Calculated properties

HSE06 run on LuAlCO [R-3m] finished: calculated band gap E_g = 1.3 eV
r2SCAN run on 500 °C-annealed GaP with a GaAs content of 40% and beryllium doping of 10^19.24 cm⁻³ (growth conditions: 1000 °C, anion share 0.65, 10^−2 bar hydrogen) finished: log₁₀ of the hole density in cm⁻³ = 19.24, acceptor binding energy = 0.0316 eV, thermodynamic supersaturation = -0.599 eV
r2SCAN+rVV10 run on RhAs3 (rhodium arsenide) [Im-3] finished: theoretical density = 7.15 g/cc, energy relative to the most stable decomposition products = -61 meV per atom, cohesive energy (E_coh) = 4.25 eV atom⁻¹ [observed: density 7.21 g/cm³ (skutterudite, 298 K, X-ray density)]
r2SCAN+rVV10 run on Na2Ti2As2H [I4/mmm] finished: volume per atom = 17 Å³/atom
PET-MAD, on structures that it relaxed and DFT didn't run on Fe3AsP2 [P21/c], (100)-oriented surface (remark: on (100), nearest to Fe) finished: E_a(H2(g) dissociative adsorption, MLIP//MLIP) = 0.01 eV, co-adsorption energy of neighbouring H2 fragments from a machine-learning interatomic potential at its own optimised geometries = 0.01 eV
r2SCAN run on YNiBeC (yttrium nickel beryllium carbide) [P4/nmm] finished: net magnetization = 0.0 μB/atom
r2SCAN run on ilmenite NaSbO3 finished: hydrogenic donor ionization energy E_D = 144.02 meV, effective donor Bohr radius a_D = 7.1 Å, ε_static (point-charge screening) = 7.3
a learned potential, on slabs that it relaxed and DFT didn't run on RePt2Au2 [P-3m1], face: (0 0 1) finished: average surface energy of the equilibrium crystal shape from slabs relaxed with a machine-learned potential rather than DFT = 1.74 J/m^2, area fraction of the dominant facet family in the Wulff shape (MLIP-relaxed slabs, no DFT relaxation) = 38 %, flatness of the Wulff construction from slabs optimized with a machine-learned interatomic potential and not with DFT = 1.58, elongation of the equilibrium crystal shape from slabs relaxed with a machine-learned potential rather than DFT = 1, sphericity Ψ of the Wulff construction from slabs optimized with a machine-learned interatomic potential and not with DFT = 0.88, relative area of the {001} form in the equilibrium morphology (slabs optimised with a machine-learning force field, not by DFT) = 38 %
r2SCAN run on Pd3Ag [Pm-3m] finished: volume per atom = 15 Å³/atom
PBE run on Ir(111)-supported Pt3Pd overlayer (applied strain −2%, 35 °C, 100 Pa) finished: E_exch with layer 2 (minimum) = 0.38 eV, energy barrier for O + H = 0.86 eV, energy barrier for the OH + H reaction = 0.30 eV, base-10 logarithm of the cleaning time in seconds = 0.84
a learned potential, which relaxed it where DFT didn't run on HfSeS [I4/m] finished: V (MLIP-relaxed) = 26.50 Å³/atom, E_form (relaxed and evaluated with an ML potential) = -1.597 eV atom⁻¹, distance to the convex hull for the structure optimised solely with a machine-learnt potential = 78 meV per atom
HSE06 run on LiLuO2 (lithium lutetium oxide) [I41/amd] finished: calculated minimum direct band gap = 5.86 eV
r2SCAN run on L12 TiCo3 [Pm-3m] finished: net magnetization = 0.7 μB/atom
vdW-DF-cx run on GeCl4 [P21/c] finished: theoretical density = 2.25 g/cc, energy relative to the most stable decomposition products = -302 meV per atom
r2SCAN run on Li2Ba2LaP2 [R-3m] finished: E_f = -1.0 eV atom⁻¹
r2SCAN, with faces that a learned potential relaxed and DFT didn't run on CuNiF4 (copper nickel fluoride) [Cmmm] finished: nanoparticle formation energy ΔE_f at a size of 5 nm, using slab models relaxed only with a machine-learned interatomic potential = -1.955 eV atom⁻¹